Q: What does DFT-r2SCAN give for GeMn2O5 (C2/c)?
A: The largest atomic moment is 3.24 μB, the magnetisation is 0.00 T and the lead of parallel spins over the best other order is -52 meV per magnetic atom.

Q: What does r2SCAN+U give for F5MnRbTl (Pmmm)?
A: The largest atomic moment is 3.29 μB, the magnetisation is 0.00 T and the lead of parallel spins over the best other order is -43 meV per magnetic atom.

Task: estimate the DFT-r2SCAN result for CrF2OTl (P4/mmm).
Answer: largest atomic moment 2.28 μB, magnetisation 0.00 T and lead of parallel spins over the best other order -107 meV per magnetic atom

Task: estimate the r2SCAN+D4 result for RhTe4Ti2 (P-3m1).
Answer: largest atomic moment 0.23 μB, magnetisation 0.04 T, size of the spin polarisation at Fermi level 0.0 % and lead of parallel spins over the best other order 1 meV per magnetic atom

Task: estimate the r2SCAN+U result for CrO(OH) (Pmn21).
Answer: largest atomic moment 2.41 μB, magnetisation 0.00 T and lead of parallel spins over the best other order -2.8 meV per magnetic atom

Q: What does r2SCAN+U+rVV10 give for Cl6MnPdRb2 (P4/mmm)?
A: The largest atomic moment is 4.34 μB, the magnetisation is 0.00 T and the lead of parallel spins over the best other order is -60 meV per magnetic atom.

Q: What does r2SCAN+U give for Fe6Li3O10 (P1)?
A: The largest atomic moment is 3.98 μB, the magnetisation is 1.31 T and the lead of parallel spins over the best other order is -30 meV per magnetic atom.

Task: estimate the DFT-PBE result for Li3GdBr6 (C2/m).
Answer: largest atomic moment 6.90 μB, magnetisation 0.29 T and lead of parallel spins over the best other order 0.0 meV per magnetic atom

Task: estimate the DFT-r2SCAN result for CrLaOSe2 (Pnma) (remark: the magnetic order is undecided).
Answer: largest atomic moment 2.49 μB, magnetisation 0.36 T and lead of parallel spins over the best other order 1 meV per magnetic atom

Q: What does PBE+U give for Fe3CrO6 (R3)?
A: The largest atomic moment is 3.83 μB, the magnetisation is 0.00 T and the lead of parallel spins over the best other order is -194 meV per magnetic atom.

Task: estimate the DFT-r2SCAN result for CCo2 (Pnnm).
Answer: largest atomic moment 0.69 μB, magnetisation 0.00 T, size of the spin polarisation at Fermi level 0.0 % and lead of parallel spins over the best other order -19 meV per magnetic atom

Q: What does DFT-r2SCAN give for CoMnO3(OH) (P21)?
A: The largest atomic moment is 2.39 μB, the magnetisation is 0.00 T and the lead of parallel spins over the best other order is -26 meV per magnetic atom.

Q: What does DFT-PBEsol give for Cs3Cr2F12 (R3m) (remark: the magnetic order is undecided)?
A: The largest atomic moment is 1.27 μB, the magnetisation is 0.10 T, the size of the spin polarisation at Fermi level is 100 % and the lead of parallel spins over the best other order is 4 meV per magnetic atom.

Task: estimate the r2SCAN+U+rVV10 result for Br2Cl2NbV (P-1).
Answer: largest atomic moment 2.46 μB, magnetisation 0.00 T and lead of parallel spins over the best other order -92 meV per magnetic atom

Q: What does DFT-r2SCAN give for Mn6ScSi6 (P6/mmm)?
A: The largest atomic moment is 2.20 μB, the magnetisation is 0.00 T, the size of the spin polarisation at Fermi level is 0.0 % and the lead of parallel spins over the best other order is -11 meV per magnetic atom.

Q: What does r2SCAN+rVV10 give for AgCl6V (Fddd)?
A: The largest atomic moment is 0.97 μB, the magnetisation is 0.00 T and the lead of parallel spins over the best other order is -31 meV per magnetic atom.

Task: estimate the r2SCAN+rVV10 result for Be2Mn2Pt (Cmmm).
Answer: largest atomic moment 3.49 μB, magnetisation 0.00 T and size of the spin polarisation at Fermi level 0.0 %

Task: estimate the r2SCAN+rVV10 result for Cr2FNbO5 (P1).
Answer: largest atomic moment 2.41 μB, magnetisation 0.00 T and lead of parallel spins over the best other order -5 meV per magnetic atom

Q: What does r2SCAN+U give for Na3NiO4 (Pmn21)?
A: The largest atomic moment is 2.08 μB and the magnetisation is 0.57 T.

Q: What does DFT-r2SCAN give for BMn2 (P-62m)?
A: The largest atomic moment is 2.98 μB, the magnetisation is 0.73 T, the size of the spin polarisation at Fermi level is 51 % and the lead of parallel spins over the best other order is 65.2 meV per magnetic atom.

Task: estimate the DFT-r2SCAN result for Gd2UO4Se (R-3m).
Answer: largest atomic moment 6.85 μB, magnetisation 1.07 T and lead of parallel spins over the best other order -5 meV per magnetic atom

Task: estimate the r2SCAN+U result for Co2O5V (C2/c).
Answer: largest atomic moment 2.90 μB and magnetisation 0.00 T

Q: What does r2SCAN+U give for Cl4NaTi (P21/c) (remark: the magnetic order is undecided)?
A: The largest atomic moment is 0.83 μB, the magnetisation is 0.08 T and the lead of parallel spins over the best other order is 0.0 meV per magnetic atom.

Task: estimate the r2SCAN+rVV10 result for Cl2O4TcW (I4/mmm).
Answer: largest atomic moment 0.78 μB, magnetisation 0.13 T, size of the spin polarisation at Fermi level 31 % and lead of parallel spins over the best other order 32.3 meV per magnetic atom

Q: What does DFT-r2SCAN give for MnO6RuY2 (P21/c)?
A: The largest atomic moment is 2.82 μB, the magnetisation is 0.31 T and the lead of parallel spins over the best other order is 23.2 meV per magnetic atom.

Q: What does r2SCAN+U give for F5NRb2V (I4/mmm)?
A: The largest atomic moment is 1.25 μB.

Q: What does r2SCAN+U give for KPtCrF6 (F-43m)?
A: The largest atomic moment is 2.52 μB, the magnetisation is 0.42 T and the lead of parallel spins over the best other order is 32 meV per magnetic atom.

Task: estimate the r2SCAN+U+rVV10 result for Cl6MoTi (C2).
Answer: largest atomic moment 2.13 μB and magnetisation 0.12 T

Q: What does DFT-r2SCAN give for EuN2Zr (Fd-3m)?
A: The largest atomic moment is 6.44 μB, the magnetisation is 1.41 T, the size of the spin polarisation at Fermi level is 77 % and the lead of parallel spins over the best other order is 15 meV per magnetic atom.

Q: What does DFT-r2SCAN give for O3-Na3Ni2O6Sb?
A: The largest atomic moment is 1.64 μB, the magnetisation is 0.00 T and the lead of parallel spins over the best other order is -3 meV per magnetic atom.

Q: What does r2SCAN+rVV10 give for half-Heusler NiSbTi?
A: The largest atomic moment is 0.41 μB, the magnetisation is 0.00 T, the size of the spin polarisation at Fermi level is 0.0 % and the lead of parallel spins over the best other order is -7 meV per magnetic atom.

Q: What does r2SCAN+rVV10 give for Ba2CrIO3 (P4/nmm)?
A: The largest atomic moment is 2.26 μB, the magnetisation is 0.00 T and the lead of parallel spins over the best other order is -1.9 meV per magnetic atom.